TM gives Sn substituting for Fe in FeIr3 [Pm-3m] (1 in 8) a spin polarisation in the vicinity of the Fermi level of 24.27 %. DFT-PBEsol predicts that the (001) surface of CoCr2Se4 [C2/m] (5.4 Å film) (remark: doubtful: the cells may differ in a second way, such as a distortion that only some of them made, so their differences needn't come from the stated change) has a magnetic moment of 0.2 Bohr magnetons per atom. PET-MAD-S 1.6 (machine-learned potential) gives Sn₄Ge₆SiC [Cm] a bulk modulus B of 63 GPa. DFT-PBEsol predicts that a neutral Ca-site vacancy (VCa) in Ca₂La₃Sn₃ [P6₃/mcm] (32-atom cell, from the pure elements) has a formation energy E_f of 1.9 eV. hybrid DFT (HSE06) predicts that Mg₃RhPt₂In₃ [P6̄2m] has a calculated Eg of 0.0 eV. hybrid DFT (HSE06) gives the (101) surface of Mn2Co4Ga2C [I4/mmm] (12.6 Å film) a calculated Eg of 0.0 eV. DFT-PBEsol gives LuScO₃ [P6₃/mmc] an E_form of -3.6 eV per atom. DFT (r2SCAN) predicts that the (10-10) surface of TaIrCo [P63/mmc] (11.0 Å film) has a specific surface energy of 2.7 J m-2. MS-B86bl gives the (100) surface of Mg3IrCu [Cmcm] (8.9 Å film) (remark: doubtful) a N(E) within ~0.2 eV of EF of 0.463 states/eV per atom. rev-vdW-DF2 predicts that the (001) surface of ZnInGa [C2/m] (11.9 Å film) has a calculated Eg of 0.0 eV. DFT-PBEsol gives ordered Zn₀.₂₅Cd₀.₇₅Se₂ [R3̄] a harmonic mean of the directional hole effective masses of 0.366 m_e, an isotropic shear modulus μ (Hill approximation) of 21.79 GPa, an E_VRH of 58.42 GPa, a max. Γ phonon freq. (computed cell) of 268.5 cm⁻¹, an enthalpy of mixing ΔH_mix from the Pa3̄ end members CdSe₂ and ZnSe₂ of 1.458 meV atom⁻¹ and a ν (Hill average) of 0.341. hybrid DFT (HSE06) predicts that Cd at the Si position (CdSi) in akimotoite (MgSiO₃) [R3̄] (1 in 8) has a unit-cell parameter a of 4.812 Å, a cell length c of 13.62 Å, an average distance from the dopant site to its 6 nearest neighbors of 2.089 Å and a relative change in volume per atom of 4.198 %. r2SCAN+rVV10 predicts that Hg substituting for Al (site 2 of 6) in YInAl6N8 [Pm] (1 in 12) has a calculated widest band gap in the vicinity of the Fermi level of 1.408 eV and a calculated energy of the lowest unoccupied state relative to the highest occupied state of 0.000 eV. PET-MAD-S 1.6 (machine-learned potential) predicts that Hf2Pd2Au [Cmcm] (remark: doubtful) has an isotropic shear modulus μ (Hill approximation) of 50.72 GPa, an E_VRH of 136.5 GPa, a ν (Hill average) of 0.345, an isotropic aggregate VP of 3.882 km s⁻¹, an aggregate shear-wave velocity VS of 1.888 km s⁻¹ and a Debye temperature ΘD from the average sound velocity of 241.4 K. BEEF-vdW predicts that a (010)-oriented Na₂HgF₄ surface [C2/m] (6.8 Å film) (remark: doubtful: it includes the strain energy of another functional's geometry) has a specific surface energy of 0.4 J m-2. HISS predicts that V₁₅W [Cmmm] has a N(E) within ~0.4 eV of EF of 1.167 states/eV per atom.